BeMgTe2 [#33] was studied in DFT-HSE06, where its calculated minimum direct energy gap equals 3.24 eV, its mass density equals 4.35 g/cm^3 and its energy relative to competing phases equals 38 meV/atom.

Al2Fe2SiTe2 [#164] was studied in DFT-r2SCAN, where its atomic volume equals 20.6 A^3/atom.

Within time-dependent r2SCAN, Os7V2C [#164] is found to have a main peak position of the TDDFT energy-loss function of 30.2 eV.

Within r2SCAN+rVV10, the Rb2BrCl5(001) surface [#11] is found to have a surface energy γ of 0.22 J m-2.

Within DFT-r2SCAN, HgAs2 [#98] is found to have a mass density of 7.45 g/cm^3, a crystal binding energy relative to isolated atoms of 2.04 eV per atom and a DOS at EF of 0.11 per eV per atom.

Within DFT-HSE06, ZnAlON [Pmc21] is found to have a calculated minimum direct energy gap of 3.86 eV, a mass density of 4.59 g/cm^3 and an energy relative to competing phases of 9 meV/atom.

Within r2SCAN+U, CuAg2O4 [#14] is found to have a modulus of rigidity (G) of 38 GPa and a Young's modulus of elasticity of 101 GPa.

PtPdSe2 [#47] was studied in r2SCAN+rVV10, where its atomic volume equals 21.4 A^3/atom.